Simulation summary

Sc2Hf3BP3 in P63/mcm, (0001) surface
functional: DFT (PBEsol)
γ_surf: 1.85 J/m²